DFT results

* [Cd(C2H3O2)(OH)(H2O)3](aq), octahedral, singlet, ligand bound by 2 carboxyl O; ligand, in any protonation state: acetate: B3LYP-D4/C-PCM with 12 explicit outer waters average bond distance between Cd and the carboxyl O of the ligand 2.424 Å, mean cadmium–oxygen distance for coordinated OH⁻ 2.186 Å, Cd–water bond distance (avg.) 2.384 Å, number of hydrogen bonds donated to outer-sphere water molecules 7, number of hydrogen bonds accepted from outer-sphere water molecules 6